Calculated properties

We ran r2SCAN on Hf2Ni3AgAl2 (space group P3m1, No. 156) and found that its ⟨q_Bader⟩(Hf) is 1.67 e, its ⟨q_Bader⟩(Ni) is -1.69 e, its ⟨q_Bader⟩(Ag) is -1.30 e and its ⟨q_Bader⟩(Al) is 1.52 e.

When MoMn4Ga (space group F-43m) is calculated with r2SCAN, the magnitude of the Mn quadrupole coupling constant is 29.5 MHz, the highest Mn NQR frequency is 8.31 MHz, the Vzz(Ga) is -0.98 ×10²¹ V/m², the (Vxx − Vyy)/Vzz at the Ga site is 0.00, the magnitude of the Ga quadrupole coupling constant is 4.07 MHz and the highest Ga NQR frequency is 2.03 MHz.

We ran r2SCAN+rVV10 on C9H10EuN3O9 (space group P-1, No. 2) and found that its atomic volume is 10.0 Å3/atom.

When NH4C2HO4 (space group P2_1/c, No. 14) is calculated with r2SCAN+rVV10, the stiffness coefficient c11 is 38.2 GPa, the stiffness coefficient c12 is 24.5 GPa, the stiffness coefficient c13 is 29.0 GPa, the stiffness coefficient c22 is 56.6 GPa, the stiffness coefficient c23 is 19.6 GPa and the stiffness coefficient c33 is 33.7 GPa.